{"compound": "4-atom Ti cluster on a single sheet of h-BN", "system": "lowest-lying isomer found, unreacted with the support", "method": "r²SCAN+rVV10", "remark": "this method missed its lab check", "binding energy per atom against isolated adatoms (positive if bound) [eV]": 1.56, "energy to detach one atom as an isolated adatom [eV]": 2.18, "energy per atom relative to the bulk metal [eV]": 2.49, "binding energy per atom against free atoms (positive if bound) [eV]": 2.39, "energy to split into adsorbed clusters of 2 and 2 atoms [eV]": 3.83}
{"compound": "cluster of 4 Co atoms on a MoSe2 monolayer", "system": "lowest-lying isomer found, unreacted with the support", "method": "PBEsol", "remark": "the same calculation in r2SCAN+rVV10 missed its lab check; rests on an intact structure that is metastable against reacting with the surface", "binding energy per atom against isolated adatoms (positive if bound) [eV]": 0.63, "energy to detach one atom as an isolated adatom [eV]": 1.28, "energy per atom relative to the bulk metal [eV]": 2.26, "binding energy per atom against free atoms (positive if bound) [eV]": 3.56, "energy to split into adsorbed clusters of 2 and 2 atoms [eV]": 1.17}
{"compound": "Mn_3/TiN(111)-Ti (clean surface, Ti-terminated)", "system": "lowest-lying isomer found, unreacted with the support", "method": "r²SCAN+rVV10", "remark": "this method missed its lab check; the slab's magnetism may be an artefact", "binding energy per atom against isolated adatoms (positive if bound) [eV]": 0.28, "energy to detach one atom as an isolated adatom [eV]": 0.91, "binding energy per atom against free atoms (positive if bound) [eV]": 3.34}
{"compound": "a 3-atom Al cluster on Si(111), with one CH3 on each top Si atom", "system": "lowest form found, unreacted with the surface", "method": "PBEsol", "remark": "the same calculation in r2SCAN+rVV10 missed its lab check", "binding energy per atom against isolated adatoms (positive if bound) [eV]": 1.28, "energy to detach one atom as an isolated adatom [eV]": 2.26, "energy per atom relative to the bulk metal [eV]": 2.27, "binding energy per atom against free atoms (positive if bound) [eV]": 1.54}
{"compound": "adsorbed Ti cluster of size n = 6 on Mo(110)", "system": "lowest-lying isomer found, unreacted with the support", "method": "PBEsol", "remark": "the same calculation in r2SCAN+rVV10 missed its lab check", "binding energy per atom against isolated adatoms (positive if bound) [eV]": 0.44, "energy to detach one atom as an isolated adatom [eV]": 0.53, "energy per atom relative to the bulk metal [eV]": -0.26, "binding energy per atom against free atoms (positive if bound) [eV]": 6.08, "energy to split into adsorbed clusters of 4 and 2 atoms [eV]": 0.53, "energy to split into adsorbed clusters of 3 and 3 atoms [eV]": 0.70}
{"compound": "supported Bi_5 cluster on bare α-Al2O3(0001)", "system": "lowest-lying isomer found, unreacted with the support", "method": "PBEsol", "remark": "the same calculation in r2SCAN+rVV10 missed its lab check", "binding energy per atom against isolated adatoms (positive if bound) [eV]": 1.51, "energy to detach one atom as an isolated adatom [eV]": 1.06, "binding energy per atom against free atoms (positive if bound) [eV]": 2.51, "energy to split into adsorbed clusters of 3 and 2 atoms [eV]": 1.20}
{"compound": "a 3-atom Au cluster on Cu(111)", "system": "lowest form found, unreacted with the surface", "method": "r²SCAN+rVV10", "remark": "this method missed its lab check", "binding energy per atom against isolated adatoms (positive if bound) [eV]": 0.13, "energy to detach one atom as an isolated adatom [eV]": 0.32, "energy per atom relative to the bulk metal [eV]": 0.23, "binding energy per atom against free atoms (positive if bound) [eV]": 3.59}
{"compound": "a 3-atom Cu cluster on bare GaAs(110)", "system": "lowest form found, unreacted with the surface", "method": "r²SCAN+rVV10", "remark": "this method missed its lab check", "binding energy per atom against isolated adatoms (positive if bound) [eV]": 0.50, "energy per atom relative to the bulk metal [eV]": 1.17, "binding energy per atom against free atoms (positive if bound) [eV]": 2.97}
{"compound": "adsorbed Cu cluster of size n = 4 on Ta(110)", "system": "lowest-lying isomer found, unreacted with the support", "method": "PBEsol", "remark": "the same calculation in r2SCAN+rVV10 missed its lab check", "binding energy per atom against isolated adatoms (positive if bound) [eV]": 0.12, "energy to detach one atom as an isolated adatom [eV]": 0.16, "energy per atom relative to the bulk metal [eV]": -0.03, "binding energy per atom against free atoms (positive if bound) [eV]": 4.11, "energy to split into adsorbed clusters of 2 and 2 atoms [eV]": 0.20}
{"compound": "Cu_5 cluster on the clean RuO2(110) surface", "system": "lowest-lying isomer found, unreacted with the support", "method": "PBEsol", "remark": "the same calculation in r2SCAN+rVV10 missed its lab check; the slab's magnetism may be an artefact", "binding energy per atom against isolated adatoms (positive if bound) [eV]": 0.94, "energy to detach one atom as an isolated adatom [eV]": 1.15, "energy per atom relative to the bulk metal [eV]": 0.67, "binding energy per atom against free atoms (positive if bound) [eV]": 3.40, "energy to split into adsorbed clusters of 3 and 2 atoms [eV]": 1.14}
{"compound": "3-atom Ru cluster on clean Ge(100), p(2×2) asymmetric-dimer reconstruction", "system": "most stable isomer identified, with any surface reaction", "method": "r²SCAN+rVV10", "remark": "this method missed its lab check; an atom lies within the surface; may include a change of the surface itself; it reacts with the surface, and a lower structure may well be missing", "binding energy per atom against isolated adatoms (positive if bound) [eV]": 1.68}
{"compound": "adsorbed Ir cluster of size n = 2 on Co(0001)", "system": "lowest-lying isomer found, unreacted with the support", "method": "RPBE", "remark": "the same calculation in r2SCAN+rVV10 missed its lab check", "binding energy per atom against isolated adatoms (positive if bound) [eV]": 0.16, "energy to detach one atom as an isolated adatom [eV]": 0.33, "energy per atom relative to the bulk metal [eV]": 1.39, "binding energy per atom against free atoms (positive if bound) [eV]": 5.14}
{"compound": "cluster of 4 W atoms on a MoTe2 monolayer", "system": "lowest-lying isomer found, unreacted with the support", "method": "PBEsol", "remark": "the same calculation in r2SCAN+rVV10 missed its lab check; an atom lies within the surface; includes the cost of raising sunken adatoms to the surface; rests on an intact structure that is metastable against reacting with the surface", "binding energy per atom against isolated adatoms (positive if bound) [eV]": -0.20, "energy to detach one atom as an isolated adatom [eV]": 1.67}
{"compound": "a 6-atom Co cluster on Ag(111)", "system": "lowest form found, unreacted with the surface", "method": "RPBE", "remark": "the same calculation in r2SCAN+rVV10 missed its lab check", "binding energy per atom against isolated adatoms (positive if bound) [eV]": 1.02, "energy to detach one atom as an isolated adatom [eV]": 1.28, "energy per atom relative to the bulk metal [eV]": 1.45, "binding energy per atom against free atoms (positive if bound) [eV]": 2.90, "energy to split into adsorbed clusters of 4 and 2 atoms [eV]": 2.21, "energy to split into adsorbed clusters of 3 and 3 atoms [eV]": 2.32}
{"compound": "a 2-atom Rh cluster on W(110)", "system": "lowest form found, unreacted with the surface", "method": "r²SCAN+rVV10", "remark": "this method missed its lab check", "binding energy per atom against isolated adatoms (positive if bound) [eV]": 0.02, "energy to detach one atom as an isolated adatom [eV]": 0.05, "energy per atom relative to the bulk metal [eV]": -0.55, "binding energy per atom against free atoms (positive if bound) [eV]": 6.34}
{"compound": "6-atom Cu cluster on bare β-Mo2N(001)", "system": "lowest-lying isomer found, unreacted with the support", "method": "PBEsol", "remark": "the same calculation in r2SCAN+rVV10 missed its lab check; the flat form isn't level", "binding energy per atom against isolated adatoms (positive if bound) [eV]": 0.10, "energy to detach one atom as an isolated adatom [eV]": 0.02, "energy per atom relative to the bulk metal [eV]": 0.35, "binding energy per atom against free atoms (positive if bound) [eV]": 3.73, "energy to split into adsorbed clusters of 4 and 2 atoms [eV]": 0.92, "energy to split into adsorbed clusters of 3 and 3 atoms [eV]": 0.63}